Computed values

orthorhombic MgSiN2 (Pna21) by r²SCAN (remark: no self-trapped carrier was found) → energy gain on self-trapping of an excess electron 0.00 eV, self-trapping energy E_ST of an electron polaron on a metal or metalloid atom 0.00 eV
TiCuAgTe3 (C2/m) by r²SCAN (remark: no self-trapped carrier was found) → energy gain on self-trapping of an excess electron 0.00 eV, self-trapping energy E_ST of an electron polaron on a metal or metalloid atom 0.00 eV
ZrPbO4 (P2/c) by r²SCAN → energy gain on self-trapping of an excess electron 0.23 eV, separation between the self-trapped electron level and the bottom of the conduction band 1.20 eV, self-trapping energy E_ST of an electron polaron on a metal or metalloid atom 0.23 eV
calcite-type ScBO3 by r²SCAN → energy gain on self-trapping of an excess electron 0.46 eV, separation between the self-trapped electron level and the bottom of the conduction band 1.47 eV, B-site electron polaron level below the conduction band edge 0.00 eV
rhombohedral BiAlO3 (R3c) by r²SCAN (remark: no self-trapped carrier was found) → energy gain on self-trapping of an excess electron 0.00 eV
double perovskite TaScBa2O6 (Fm-3m) by r²SCAN (remark: no self-trapped carrier was found) → energy gain on self-trapping of an excess electron 0.00 eV
lead-tin yellow type I (SnPb2O4) (P4_2/mbc) by r²SCAN (remark: no self-trapped carrier was found) → energy gain on self-trapping of an excess electron 0.00 eV
Hf2Ba3Se7 (I4/mmm) by r²SCAN (remark: no self-trapped carrier was found) → energy gain on self-trapping of an excess electron 0.00 eV, self-trapping energy E_ST of an electron polaron on a metal or metalloid atom 0.00 eV
Ba2OTe (P4/nmm) by r²SCAN (remark: no self-trapped carrier was found) → energy gain on self-trapping of an excess electron 0.00 eV, self-trapping energy E_ST of an electron polaron on a metal or metalloid atom 0.00 eV
Sr2CaB2O6 (C2/c) by r²SCAN → energy gain on self-trapping of an excess electron 0.42 eV, separation between the self-trapped electron level and the bottom of the conduction band 2.47 eV, B-site electron polaron level below the conduction band edge 2.47 eV
GaScO3 (P6_3cm) by r²SCAN (remark: no self-trapped carrier was found) → energy gain on self-trapping of an excess electron 0.00 eV
Al2Mo3O12 (Pbcn) by r²SCAN → energy gain on self-trapping of an excess electron 0.87 eV, separation between the self-trapped electron level and the bottom of the conduction band 2.07 eV, self-trapping energy E_ST of an electron polaron on a metal or metalloid atom 0.87 eV
Ta6Rb8O19 (R-3) by r²SCAN (remark: no self-trapped carrier was found) → energy gain on self-trapping of an excess electron 0.00 eV
cubic SnSrO3 by r²SCAN (remark: no self-trapped carrier was found) → energy gain on self-trapping of an excess electron 0.00 eV
TiCdLi2O4 (I-42m) by r²SCAN (remark: no self-trapped carrier was found) → energy gain on self-trapping of an excess electron 0.00 eV, self-trapping energy E_ST of an electron polaron on a metal or metalloid atom 0.00 eV
Cd3O2S (Cc) by r²SCAN (remark: no self-trapped carrier was found) → energy gain on self-trapping of an excess electron 0.00 eV, self-trapping energy E_ST of an electron polaron on a metal or metalloid atom 0.00 eV